[hybrid DFT (HSE06)] WSnO4 [Pnna], +2.25% biaxial strain in the (100) plane, other dimensions held: average nearest-neighbor distance ⟨dNN⟩ = 1.887 Å, shortest Sn nearest-neighbour distance = 2.204 Å, largest Sn–ligand distance in the first coordination shell = 2.395 Å
[PET-OMAD-S (machine-learned potential)] Mg₂NiAg [Fm-3m]: longitudinal sound velocity vl (polycrystalline) = 4.549 km s⁻¹, polycrystalline shear wave velocity = 2.247 km s⁻¹, elastic Debye temperature θD = 300.2 K
[DFT (PBEsol)] Ba₂PdO₄ [Cmmm] (remark: without LO-TO splitting): top zone-centre optical mode = 481 cm-1
[optB88-vdW] Al₃Ga₂P₃Se₃ [Pmm2] (remark: doubtful: it includes the strain energy of another functional's geometry): mixing energy relative to Ga₅P₃Se₃ and Al₅P₃Se₃ in the Pmm2 structure = -7.191 meV/atom
[DFT (PBEsol)] K₂MgGeTe₄ [I-42m]: electron effective mass = 0.32 mₑ
[hybrid DFT (HSE06)] AgAuGa₂Te₄ [P1] (remark: doubtful: it relaxed to a cell whose proportions differ from the given one's by over 8%): calculated VBM–CBM gap = 1.26 eV
[SevenNet-0+D3(BJ) (machine-learned potential)] La₂TiInO₆ [R-3] (remark: without LO-TO splitting): top zone-centre optical mode = 529 cm-1
[PET-OMat-S (machine-learned potential)] RuPtGa₂ [P4/mmm]: polycrystalline shear modulus in the Voigt-Reuss-Hill approximation = 68.84 GPa, Young's modulus (Voigt–Reuss–Hill average) = 183.3 GPa, elastic modulus C11 = 267.5 GPa, elastic modulus C12 = 143.3 GPa, elastic modulus C13 = 137.8 GPa, elastic modulus C33 = 261.7 GPa